Computed values

gaseous SiCpF, name: (cyclopentadienyl)fluorosilicon | ωB97M-V//ωB97X-D3(BJ) (remark: the ion is at best metastable) | weight of Si-centered 3p orbitals in the rearranged anion's excess-electron orbital: 87 % | weight of C-centered 2p orbitals in the rearranged anion's excess-electron orbital: 5 % | weight of F-centered 2p orbitals in the rearranged anion's excess-electron orbital: 4 % | r.m.s. radius of the captured electron's orbital in the anion after structural rearrangement: 2.1 Å
gaseous SiCpF2, name: (cyclopentadienyl)difluorosilicon | ωB97M-V//ωB97X-D3(BJ) | weight of Si-centered 3p orbitals in the rearranged anion's excess-electron orbital: 30 % | weight of C-centered 2p orbitals in the rearranged anion's excess-electron orbital: 30 % | weight of Si-centered 3s orbitals in the rearranged anion's excess-electron orbital: 26 % | weight of F-centered 2p orbitals in the rearranged anion's excess-electron orbital: 9 % | r.m.s. radius of the captured electron's orbital in the anion after structural rearrangement: 2.0 Å